Calculated properties

Q: What does MACE-MPA-0 (machine-learned potential) give for rhombohedral HgAsP (R3m)?
A: The formation energy is 0.04 eV/atom.

Q: What does r2SCAN+D4 give for tetragonal ordered Ba2Zn0.5Cd0.5 (P4/mmm) (1/1 SL)?
A: The density of states within about 0.4 eV of the Fermi energy is 0.939 states/eV per atom.

Q: What does mBEEF give for tetragonal Co4Mn2SiGe (P4/mmm) (1/1 SL)?
A: The net magnetic moment μ is 1.25 μB per atom.

Q: What does r2SCAN give for PtZn3 (I4/mmm)?
A: The formation energy is -0.43 eV/atom.

Task: estimate the PBEsol result for orthorhombic AuCuMg4Sr2 (Amm2) (1/1 SL).
Answer: density of states within about 0.4 eV of the Fermi energy 0.541 states/eV per atom

Q: What does vdW-DF-cx give for NbNi (Pmma)?
A: The density of states within about 0.4 eV of the Fermi energy is 0.993 states/eV per atom.

Task: estimate the HSE06 result for tetragonal BSi2As (I-42d).
Answer: formation energy -0.10 eV/atom

Task: estimate the r2SCAN result for Nb2Pd3Pt3 (Pmmm) (1 + 1 superlattice).
Answer: density of states within about 0.4 eV of the Fermi energy 0.476 states/eV per atom

Q: What does HSEsol give for an ultrathin sheet of ordered GaTe0.5Se0.5 (two monolayers stacked with a 180° twist, selenium above tellurium) (remark: doubtful)?
A: The electron affinity is 3.58 eV.

Q: What does r2SCAN give for orthorhombic Zn2Mg2SSe3 (Fmm2) (1/1 SL)?
A: The electron effective mass m* is 0.19 m_e.

Task: estimate the r2SCAN+rVV10 result for tetragonal In6AuAgLa2 (P4mm) (1/1 SL).
Answer: theoretical band gap 0.00 eV

Q: What does HSE06 give for monoclinic AuAgK2Rb2P2 (Pm) (2/2 SL) (remark: doubtful)?
A: The reciprocal of the direction-averaged inverse hole effective mass is 4.553 m_e.

Task: estimate the PET-OMAD-S (machine-learned potential) result for Ba2MgCu3P4 (P-4m2).
Answer: B0 74 GPa

Q: What does PET-OMAD-S (machine-learned potential) give for rock-salt ZrC (Fm-3m)?
A: The vL (polycrystal) is 7.873 km s⁻¹, the transverse sound velocity vt of the polycrystalline aggregate is 4.576 km s⁻¹ and the Debye temperature from elastic constants is 647.5 K.
Experimentally, it has a longitudinal speed of sound of 8.24 km/s (298 K) and a Debye temperature of 649 K (calorimetric, per gram-atom of alloy, low-temperature heat capacity).

Q: What does EAM (force field) give for tetragonal Fe2WMoTa4 (P4/mmm) (2/2 SL)?
A: The mean atomic volume is 15.4 Å³/atom.

Task: estimate the MACE-MPA-0 (machine-learned potential) result for L1₂-ordered AgPt3.
Answer: formation energy 0.06 eV/atom

Q: What does SevenNet-0 (machine-learned potential) give for orthorhombic GaFeCr2 (Immm)?
A: The mean atomic volume is 11.7 Å³/atom.

Task: estimate the PBEsol result for tetragonal Mg2RbCsSb2 (P4mm).
Answer: reciprocal of the direction-averaged inverse hole effective mass 0.473 m_e, GH 12.55 GPa, modulus of elasticity (Hill average) 31.16 GPa, c11 49.02 GPa, c12 7.18 GPa and c13 11.93 GPa

Q: What does LAK give for monoclinic InSeS (C2/m) (remark: doubtful: it includes the strain energy of another functional's geometry)?
A: The formation energy is -0.64 eV/atom.

Task: estimate the HSE06 result for CaRhSiN (P4/nmm).
Answer: density of states within about 0.4 eV of the Fermi energy 0.111 states/eV per atom

Task: estimate the HSE06 result for WV4Al (F-43m).
Answer: mean atomic volume 13.9 Å³/atom

Task: estimate the r2SCAN result for tetragonal CdCoLa2Mg (P4/mmm).
Answer: formation energy -0.15 eV/atom

Q: What does MACE-MPA-0 (machine-learned potential) give for MoWIr2Co4 (Cm) (2 + 2 superlattice)?
A: The mean atomic volume is 12.8 Å³/atom.

Task: estimate the PET-OMAD-S (machine-learned potential) result for monoclinic Al2TeSSe (Cc).
Answer: formation energy -0.72 eV/atom